First-principles data

compound	space group	case	theory	remark	ω$_{max}$(Γ) [cm⁻¹]
Ag$_{4}$P$_{2}$Sr	R$\bar{3}$m	-	DFT (PBEsol)	without LO-TO splitting	236
InAl3N3As	R3m	-0.75% biaxial strain in the (0001) plane	r2SCAN meta-GGA	doubtful: the k-mesh, or the interpolation on it, may be too coarse; without LO-TO splitting	750